First-principles data

Crystal; Symmetry; Theory; Result
tetragonal UGeSe; I4/mmm; r²SCAN; "interband ε2 (3 eV) 9.0; interband ε2 (5 eV) 12"
orthorhombic BiAu2Pd3; Cmmm; r²SCAN; "interband ε2 (3 eV) 12; interband ε2 (5 eV) 6.5"
Ca3Au4Ga4; Immm; r²SCAN; "interband ε2 (3 eV) 11; interband ε2 (5 eV) 5.8"
monoclinic ZrHfMg2; P21/m; r²SCAN; "interband ε2 (0.5 eV) 75; interband ε2 (0.75 eV) 36; interband ε2 (1 eV) 38; interband ε2 (1.25 eV) 37; interband ε2 (1.5 eV) 29; interband ε2 (2 eV) 28"